With RPBE on rescaled r2SCAN geometries, we obtain for an additional O atom in a-Ir₄₅Ta₅₅ (averaged over cells, excluding ZPE) (remark: not checked against measurements; a site's energy may be too low, if the glass itself settled; a learned potential made the glass) a solution energy at the most stable site (per atom, from triplet O2 gas) of -3.02 eV.

With r²SCAN, we obtain for an additional H atom in a-Ti₃₇Al₂₇C₃₆ (most favorable site in a single supercell, 1.92, 1.94, 1.98 and 2.42 Å from nearby Ti atoms, zero-point energy not included) (remark: not checked against measurements; a learned potential made the glass) a solution energy at the most stable site (per atom, from H2 gas) of -0.49 eV.

Calculations on an additional H atom in a-Ti₃₅Al₁₅N₅₀ (averaged over cells, excluding ZPE) with r²SCAN (remark: not checked against measurements; a learned potential made the glass) yield a solution energy at the most stable site (per atom, from H2 gas) of -0.68 eV.

With PBEsol on rescaled r2SCAN geometries, we obtain for an additional H atom in a-Ti₃₅Si₂₂N₄₃ (in one cell, at the most stable site, with nearby atoms Ti 1.89, Ti 1.89, N 2.61 Å away, without zero-point energy) (remark: not checked against measurements; a learned potential made the glass) a solution energy at the most stable site (per atom, from H2 gas) of -0.38 eV.

Calculations on an extra Cl atom in amorphous TaN (mean over cells, without zero-point energy) with PBEsol on rescaled r2SCAN geometries (remark: not checked against measurements; a most stable site has a host atom moved to another place, and a lower one may have been missed; the glass itself settled at a site, which makes this unsure; a learned potential made the glass) yield a solution energy at the most stable site (per atom, from Cl2 gas) of -0.91 eV.

With PBEsol on rescaled r2SCAN geometries, we obtain for an additional H atom in a-Ni₅₀Zr₅₀ (most favorable site in a single supercell, 2.05, 2.09, 2.16 and 2.16 Å from nearby Zr atoms, zero-point energy not included) (remark: the same calculation in r2SCAN missed its lab check on diffusion barriers; a learned potential made the glass) a solution energy at the most stable site (per atom, from H2 gas) of -0.92 eV.

Calculations on an additional H atom in a-Ir₄₅Ta₅₅ (most favorable site in a single supercell, 1.95, 1.95 and 1.98 Å from nearby Ta atoms, zero-point energy not included) with r²SCAN (remark: this method missed its lab check on diffusion barriers; a learned potential made the glass) yield a solution energy at the most stable site (per atom, from H2 gas) of -0.57 eV.

Calculations on an additional H atom in a-MoN (averaged over cells, excluding ZPE) with r²SCAN (remark: not checked against measurements; a learned potential made the glass) yield a solution energy at the most stable site (per atom, from H2 gas) of -0.33 eV.

Calculations on an additional F atom in a-Ti₄₂Si₈N₅₀ (most favorable site in a single supercell, 2.08, 2.30, 2.31 and 2.52 Å from nearby Ti atoms, zero-point energy not included) with PBEsol on rescaled r2SCAN geometries (remark: not checked against measurements; a learned potential made the glass) yield a solution energy at the most stable site (per atom, from F2 gas) of -4.44 eV.

Calculations on an extra O atom in amorphous Ti35Al15N50 (in one cell, at the most stable site, with nearby atoms Al 1.81, Ti 1.96, Ti 2.22, Ti 2.31 Å away, without zero-point energy) with r²SCAN (remark: not checked against measurements; a learned potential made the glass) yield a solution energy at the most stable site (per atom, from triplet O2 gas) of -5.45 eV.

With RPBE on rescaled r2SCAN geometries, we obtain for an additional Cl atom in a-Ta₄N₅ (in one cell, at the most stable site, with nearby atoms Ta 2.38, Ta 2.45, Ta 2.48, N 2.68 Å away, without zero-point energy) (remark: not checked against measurements; a most stable site has a host atom moved to another place, and a lower one may have been missed; a learned potential made the glass) a solution energy at the most stable site (per atom, from Cl2 gas) of -0.29 eV.

With PBEsol on rescaled r2SCAN geometries, we obtain for an additional C atom in a-Ta₄N₅ (averaged over cells, excluding ZPE) (remark: not checked against measurements; the glass itself settled at a site, which makes this unsure; a learned potential made the glass) a solution energy at the most stable site (per atom, from diamond) of 0.21 eV.

With RPBE on rescaled r2SCAN geometries, we obtain for an additional F atom in a-Ti₃₅Al₁₅N₅₀ (averaged over cells, excluding ZPE) (remark: not checked against measurements; a most stable site has a host atom moved to another place, and a lower one may have been missed; a learned potential made the glass) a solution energy at the most stable site (per atom, from F2 gas) of -4.29 eV.

With RPBE on rescaled r2SCAN geometries, we obtain for an additional O atom in a-Ta₃₆Si₁₄N₅₀ (averaged over cells, excluding ZPE) (remark: not checked against measurements; the glass itself settled at a site, which makes this unsure; a cell of the glass isn't fully settled; a learned potential made the glass) a solution energy at the most stable site (per atom, from triplet O2 gas) of -3.43 eV.

With RPBE on rescaled r2SCAN geometries, we obtain for an additional Cl atom in a-Ti₃₇Al₂₇C₃₆ (in one cell, at the most stable site, with nearby atoms Ti 2.41, Al 2.43, Ti 2.56, Ti 2.67, Ti 3.06 Å away, without zero-point energy) (remark: not checked against measurements; a learned potential made the glass) a solution energy at the most stable site (per atom, from Cl2 gas) of -0.50 eV.

With RPBE on rescaled r2SCAN geometries, we obtain for an additional N atom in a-Ta₂N (averaged over cells, excluding ZPE) (remark: not checked against measurements; a learned potential made the glass) a solution energy at the most stable site (per atom, from N2 gas) of -1.76 eV.

With RPBE on rescaled r2SCAN geometries, we obtain for an additional C atom in a-Ti₄₂Si₈N₅₀ (in one cell, at the most stable site, with nearby atoms Si 1.84, Si 1.91, Ti 2.16, Ti 2.28, Ti 2.31, Ti 2.39 Å away, without zero-point energy) (remark: not checked against measurements; a learned potential made the glass) a solution energy at the most stable site (per atom, from diamond) of -1.01 eV.

Calculations on an additional C atom in a-W₂N (in one cell, at the most stable site, with nearby atoms W 2.12, W 2.14, W 2.16, W 2.17, W 2.18, W 2.19 Å away, without zero-point energy) with r²SCAN (remark: not checked against measurements; a learned potential made the glass) yield a solution energy at the most stable site (per atom, from diamond) of -1.40 eV.

Calculations on an additional F atom in a-TiSi (most favorable site in a single supercell, 2.05, 2.15, 2.16 and 2.24 Å from nearby Ti atoms, zero-point energy not included) with PBEsol on rescaled r2SCAN geometries (remark: not checked against measurements; a learned potential made the glass) yield a solution energy at the most stable site (per atom, from F2 gas) of -3.00 eV.

Calculations on an additional F atom in a-WSi₂ (most favorable site in a single supercell, 1.73, 2.36 and 2.45 Å from nearby Si atoms, zero-point energy not included) with r²SCAN (remark: not checked against measurements; a learned potential made the glass) yield a solution energy at the most stable site (per atom, from F2 gas) of -2.80 eV.

With PBEsol on rescaled r2SCAN geometries, we obtain for an extra H atom in amorphous Ti60Ni40 (in one cell, at the most stable site, with nearby atoms Ti 1.85, Ti 1.87, Ti 1.89, Ti 1.89 Å away, without zero-point energy) (remark: the same calculation in r2SCAN missed its lab check on diffusion barriers; a learned potential made the glass) a solution energy at the most stable site (per atom, from H2 gas) of -0.91 eV.

Calculations on an additional H atom in a-Ti₄₂Si₈N₅₀ (in one cell, at the most stable site, with nearby atoms Si 1.50, Ti 2.19, N 2.40 Å away, without zero-point energy) with r²SCAN (remark: not checked against measurements; the glass itself settled at a site, which makes this unsure; a learned potential made the glass) yield a solution energy at the most stable site (per atom, from H2 gas) of -0.84 eV.

With r²SCAN, we obtain for an additional H atom in a-Mo₂C (most favorable site in a single supercell, 1.88, 2.01, 2.11 and 2.12 Å from nearby Mo atoms, zero-point energy not included) (remark: not checked against measurements; a learned potential made the glass) a solution energy at the most stable site (per atom, from H2 gas) of -0.14 eV.

With r²SCAN, we obtain for an extra O atom in amorphous W2C (in one cell, at the most stable site, with nearby atoms W 2.04, W 2.07, W 2.09, W 2.10 Å away, without zero-point energy) (remark: not checked against measurements; a learned potential made the glass) a solution energy at the most stable site (per atom, from triplet O2 gas) of -2.00 eV.

With r²SCAN, we obtain for an extra F atom in amorphous W2N (in one cell, at the most stable site, with nearby atoms W 2.14, W 2.29, N 2.39, W 2.51, W 2.61, W 2.70 Å away, without zero-point energy) (remark: not checked against measurements; a cell of the glass isn't fully settled; a most stable site has a host atom moved to another place, and a lower one may have been missed; a learned potential made the glass) a solution energy at the most stable site (per atom, from F2 gas) of -3.06 eV.

With PBEsol on rescaled r2SCAN geometries, we obtain for an additional N atom in a-TiSi (in one cell, at the most stable site, with nearby atoms Si 1.84, Ti 2.01, Ti 2.05, Ti 2.13, Ti 2.18, Ti 2.51 Å away, without zero-point energy) (remark: not checked against measurements; a site's energy may be too low, if the glass itself settled; a learned potential made the glass) a solution energy at the most stable site (per atom, from N2 gas) of -2.11 eV.

Calculations on an additional H atom in a-WSi₂ (in one cell, at the most stable site, with nearby atoms W 1.78, Si 1.79, Si 2.55 Å away, without zero-point energy) with PBEsol on rescaled r2SCAN geometries (remark: not checked against measurements; a learned potential made the glass) yield a solution energy at the most stable site (per atom, from H2 gas) of -0.19 eV.

With RPBE on rescaled r2SCAN geometries, we obtain for an extra O atom in amorphous Ta50Si20N30 (in one cell, at the most stable site, with nearby atoms Ta 1.98, Ta 2.08, Ta 2.18, Ta 2.33 Å away, without zero-point energy) (remark: not checked against measurements; the glass itself settled at a site, which makes this unsure; a learned potential made the glass) a solution energy at the most stable site (per atom, from triplet O2 gas) of -2.77 eV.

Calculations on an additional C atom in a-TaN (in one cell, at the most stable site, with nearby atoms Ta 2.07, Ta 2.08, Ta 2.10, Ta 2.16, Ta 2.22 Å away, without zero-point energy) with RPBE on rescaled r2SCAN geometries (remark: not checked against measurements; a learned potential made the glass) yield a solution energy at the most stable site (per atom, from diamond) of -0.10 eV.

With RPBE on rescaled r2SCAN geometries, we obtain for an extra Cl atom in amorphous Ta36Si14N50 (in one cell, at the most stable site, with nearby atoms Ta 2.52, Ta 2.54, Ta 2.75, N 2.84, Ta 2.86, N 2.87, N 2.88 Å away, without zero-point energy) (remark: not checked against measurements; a most stable site has a host atom moved to another place, and a lower one may have been missed; a learned potential made the glass) a solution energy at the most stable site (per atom, from Cl2 gas) of -1.20 eV.